Calculated properties

Formula	Space group	Case	Method	Remark	Highest zone-center phonon frequency [cm-1]
rhombohedral GaIn3YN5	#160	with the lattice vectors of ScIn3GaN5	PET-OMAD-S (machine-learned potential)	without LO-TO splitting	683